[r²SCAN] SrNd2Ga2O7 (space group No. 63): volume per atom = 12.5 Å³ per atom
[the free ion's multiplets] Sm2Ni2Si2I (space group No. 115): effective magnetic moment of the free f ion at room temperature = 1.6 μ_B
[HSE] Cu2PdGeO4 (space group C2/m): calculated minimum direct band gap = 2.57 eV, calculated band gap in the presence of spin-orbit coupling = 2.28 eV
[r²SCAN] ScMg2Ni (space group No. 99): magnetic moment per atom = 0.00 μB per atom
[r2SCAN+rVV10] La4O4N(0001) surface (space group No. 166): surface energy σ = 0.86 J m⁻²
[the Bethe-Salpeter equation (on r2SCAN's bands)] Ba8Ta16PoO24(PO3)(PO4)15 (space group No. 146), gap: HSE06: lowest singlet exciton binding energy from the Bethe–Salpeter equation = 0.612 eV, exciton singlet–triplet splitting = 8.3 meV
[r2SCAN+rVV10] In4SbAsP2 (space group Pc): bulk modulus = 61 GPa
[r²SCAN] Rh2ZnTe (space group No. 166): formation enthalpy = -0.32 eV per atom
[HSEsol] In8Ga3AlAs12 (space group No. 82): formation enthalpy = -0.38 eV per atom
[r²SCAN] BeGeN2 (space group No. 33): magnetic moment per atom = 0.00 μB per atom
[r²SCAN] WC-type zirconium monotelluride: bulk modulus = 100 GPa
[r²SCAN] Fe13Co3(101) surface (space group No. 123): ΔE_H* (r2SCAN) = -0.77 eV, ΔE_S* (r2SCAN) = -2.70 eV, r2SCAN-calculated ΔΔE_ads(H − S) = 1.93 eV
[r²SCAN] Mg3InTe4 (space group No. 221): ρ_calc = 5.28 g/cm^3, energy above the convex hull of competing phases = 99 meV per atom, cohesive energy (E_coh) = 2.89 eV per atom, electronic DOS g(EF) = 0.14 per eV per atom
[r2SCAN+rVV10] W2TeSe3 (space group No. 160): ρ_calc = 9.19 g/cm^3, energy above the convex hull of competing phases = 21 meV per atom, cohesive energy (E_coh) = 5.04 eV per atom
[r2SCAN+rVV10] Rb3SbTe3 (space group No. 198): formation enthalpy = -0.94 eV per atom
[HSE06 with spin-orbit coupling] GaAl6Sb7 (space group No. 119): calculated band gap = 1.36 eV